According to HSE06 hybrid DFT, the P_O defect (site 4 of 8) in Hf3 O8 Ti1 in Pm, #6 (substitution level 1/32) has a calculated widest gap near the Fermi level of 1.234 eV, a calculated gap between filled and empty levels of 1.234 eV, a net spin moment of the cell of 1 μB and a largest spin moment on one atom of 0.359 μB.
According to r2SCAN meta-GGA, the V_Ta^{0} defect in Ba1 Ca1 O6 Ta2 in P4/mmm, #123 (40-atom supercell) has a density of states within about 0.4 eV of the Fermi level of 0.135 states/eV per atom.